Calculated properties

Within r²SCAN, the (100) surface of RuB2 (space group Pmmn) (8.5 Å film) is found to have a density of states within about 0.2 eV of the Fermi level of 0.270 states/eV per atom. Within PBE+D3(BJ), a sheet of Pt3SeS5 (space group R3) (2 layers) is found to have a cleavage energy of 0.6 J/m². Within HSE06@PBE, a 2D sheet of alpha-PbO (space group P4/nmm, #129) (2 layers) is found to have an ionization potential of 5.0 eV. A 2D sheet of BiSbTe$_{3}$ (space group C2/m, #12) (1 layer) was studied in PBE0@PBE, where its electron affinity equals 3.8 eV. YScN2 (space group P4/mmm) was studied in r²SCAN (remark: doubtful: it includes the strain energy of another functional's geometry), where its energy of formation equals -2.0 eV per atom. A neutral Ga vacancy in Au-In-Ga compound Au$_{2}$InGa$_{2}$ (space group P6$_{3}$/mmc, #194) (30-atom cell, from the pure elements) was studied in MACE-MPA-0 (machine-learned potential), where its defect formation energy equals 0.9 eV. Within r²SCAN, neutral H at an interstitial site in hcp Al (space group P6$_{3}$/mmc, #194) (48-atom cell, from the pure elements) (remark: doubtful: it includes the strain energy of another functional's geometry) is found to have a defect formation energy of 0.8 eV. Neutral Si on the Hf site (site 2 of 2) in ordered HfGe$_{0.5}$Si$_{0.5}$O$_{4}$ (space group I-4, #82) (24-atom cell, from the pure elements) was studied in PET-OMat-S (machine-learned potential), where its defect formation energy equals 6.8 eV. The (110) surface of Ni2GeSi (space group Pmm2) (9.1 Å film) was studied in GGA-PBEsol (remark: doubtful: it includes the strain energy of another functional's geometry), where its surface energy equals 1.1 J/m². The (100) facet of Ca-Ag compound CaAg (space group Cmcm, #63) (8.1 Å film) was studied in LDA, where its work function equals 2.4 eV. A neutral Mo vacancy in 2H-MoSe$_{2}$ (24-atom cell) was studied in PBE+D3(BJ), where its mean outward shift of the defect site's first shell of neighbours equals -0.068 Å and its largest shift of a host atom equals 0.068 Å. BiCa$_{12}$P$_{2}$Sb$_{3}$O$_{3}$ (space group Fmm2, #42) was studied in r²SCAN, where its calculated band gap equals 1.4 eV.